First-principles data

O vacancy near the interface of nitrided SiO2 on 4H-SiC(11-20), distance to interface 1 = 3.4 Å, in a-SiO₂, Si coordination number 2 / HISS (remark: one site in one model; one charge is only metastable; the same calculation in HSE06 missed its lab check) / thermodynamic charge-state transition energy (+2/0) measured from the valence band top of 4H-SiC -0.05 eV / thermodynamic charge-state transition energy (+1/0) measured from the valence band top of 4H-SiC -0.63 eV